{"compound": "WNb₂C₃", "space_group": "P3̄m1, trigonal", "system": "ε_biax = +2% in the (0001) plane", "method": "DFT (PBE)", "a-axis length [Å]": 3.208, "cell length c [Å]": 7.581, "calculated density [g/cm3]": 9.971, "average nearest-neighbor distance [Å]": 2.232, "shortest bond length from W to its first coordination sphere [Å]": 2.212, "longest center-to-vertex distance in the W coordination polyhedron [Å]": 2.212}
{"compound": "CoCu₂Au₃In₆", "space_group": "P2/m, monoclinic", "method": "r2SCAN meta-GGA", "remark": "doubtful: it includes the strain energy of another functional's geometry", "enthalpy of formation [eV/atom]": -0.06}